| Formula | Case | Theory | Bond length from Ti to the ligand's O [Å] | Shortest bond length from Ti to hydroxide [Å] | Longest bond length from Ti to hydroxide [Å] | Shortest bond length from Ti to water [Å] | Longest bond length from Ti to water [Å] |
|---|---|---|---|---|---|---|---|
| [Ti(H3SiO4)(OH)2(H2O)3]⁺ cation in water | distorted octahedral, singlet, ligand bound by 1 O, protonated at O ×3; ligand, in any protonation state: silicate | B3LYP-D4/C-PCM with no outer waters | 1.838 | 1.810 | 1.821 | 2.159 | 2.208 |